Simulation summary

| Crystal | Functional | Mo-I bond length in the first product (bond formed by the reaction) [Å] | First-product Mayer bond order for the newly created Mo–I bond | Hirshfeld partial charge on the Mo atom of the first product [e] | new H–Cl bond length in the second product [Å] | BO_Mayer(H–Cl) of the new bond in product 2 |
|---|---|---|---|---|---|---|
| the gas-phase protolysis MoCl3I + HI → MoCl2I2 + HCl | ωB97X-D3(BJ) | 2.54 | 1.27 | 0.47 | 1.28 | 0.99 |